Q: What does GGA-PBE give for tetragonal CuAuCl2 (P4/mmm, tetragonal) (remark: doubtful: the gap is so narrow that the bands may be inverted)?
A: The CBM effective mass is 0.32 m_e.

Q: What does GFN1-xTB (tight binding) give for rhombohedral AlB5N6 (R32, rhombohedral) (-1% (0001) biaxial strain)?
A: The CBM effective mass is 1.22 m_e.

Task: estimate the WC result for monoclinic NiP2 (C2/c, monoclinic) (+1.6% (100) biaxial strain) (remark: doubtful: the gap is so narrow that the bands may be inverted).
Answer: CBM effective mass 0.10 m_e

Q: What does r2SCAN+D3(BJ) give for rhombohedral Al6GaN7 (R3m, rhombohedral) (-1.5% (0001) biaxial strain)?
A: The CBM effective mass is 0.38 m_e.

Q: What does vdW-DF-cx give for ZnSnO2 (P4mm) (at 3 GPa)?
A: The CBM effective mass is 0.46 m_e.

Q: What does GGA-PBEsol give for rutile TiO2 (P42/mnm) (+1.5% biaxial strain in the (001) plane) (remark: doubtful)?
A: The CBM effective mass is 0.83 m_e.
Measurements on unstrained TiO2 (anatase, I41/amd) find an electron mass of 1 m_e (single crystal).

Task: estimate the vdW-DF2 result for pyrochlore Ti2Lu2O7.
Answer: CBM effective mass 1.08 m_e

Q: What does GGA-PBEsol give for monoclinic Al3In3P2As4 (Cm, monoclinic) (-0.8% (010) biaxial strain)?
A: The CBM effective mass is 0.08 m_e.

Q: What does PBE+D4 give for rhombohedral Al2PAs (R3m, rhombohedral)?
A: The CBM effective mass is 0.31 m_e.

Task: estimate the GGA-PBE result for an atomically thin sheet of GaSe.
Answer: CBM effective mass 0.16 m_e

Q: What does AM05 give for insoluble anhydrite (CaSO4) (-2.4% (001) biaxial strain)?
A: The CBM effective mass is 0.53 m_e.

Task: estimate the GLLB-SC result for orthorhombic SnPbSSe (Amm2, orthorhombic) (-2% [100] uniaxial strain).
Answer: CBM effective mass 0.22 m_e